Computed values

LDA gives a (100)-oriented slab of CsCdAs (about 9 Å thick (on the ordered crystal's own axes)) a calculated minimum direct band gap of 0.413 eV.
r²SCAN gives Ga substituting for Al in Fe3Ni4Al in C2/m (1 in 4) a lattice parameter a of 5.136 angstrom, a lattice constant b of 5.138 angstrom, a lattice parameter c of 7.371 angstrom, a mean dopant–neighbour distance over the 12 closest atoms of 2.519 angstrom and a ΔV_atom/V_atom of 0.063 %.
HSE gives the neutral carbon interstitial (Cᵢ) in monoclinic Ag₂GaAl₆ in C2/m (27-atom cell) a density of states N(E) averaged over approximately E_F ± 0.4 eV of 0.310 states/eV per atom.
GGA-PBEsol predicts that monoclinic Y₄CNS₂ in P2/m has an average volume per atom of 17.7 Å3/atom.
HSE gives the (100) surface of Li2MgTiO4 in I-4m2 (8.1 Å film) a calculated minimum direct band gap of 4.981 eV.
r²SCAN predicts that a (001)-oriented surface of monoclinic WInO₄ in P2₁/c (8.0 Å film) has an average nearest-neighbor distance of 1.900 angstrom, a separation of the film's two opposite outermost atomic planes of 8.001 angstrom and a shortest interatomic distance of 1.725 angstrom.
rev-vdW-DF2 gives a (110)-oriented surface of tetragonal ZrPdAg in I4mm (4.9 Å film) an electron work function of 4.37 eV.
r2SCAN+D3(BJ) predicts that RhPt2Zn4 in I4/mmm has a density of states N(E) averaged over approximately E_F ± 0.4 eV of 0.267 states/eV per atom.
HSE predicts that Na2LiNb3Rh3In3 in Imm2 has an average volume per atom of 16.4 Å3/atom.
r²SCAN predicts that tetragonal MoIr₂Rh₄Ga in P4/mmm has a C33 of 457.8 GPa, a C44 of 200.1 GPa, an E_mix (ref. MoRh₆Ga and MoIr₆Ga, both P4/mmm) of 2.528 meV/atom, a polycrystalline Poisson's ratio ν (Hill average) of 0.284, a longitudinal wave velocity of the polycrystalline aggregate of 5.801 km/s and a transverse elastic wave velocity in the polycrystal of 3.188 km/s.
MACE-MPA-0 (machine-learned potential) predicts that P substituting for Sb (site 4 of 4) in In3AlSb4 in R3m (1 in 16) has a ΔE_sub of -0.10 eV.
LDA gives a (110)-oriented surface of tetragonal Ti₂ZnAl in P4/mmm (9.9 Å film) an electron work function of 3.67 eV.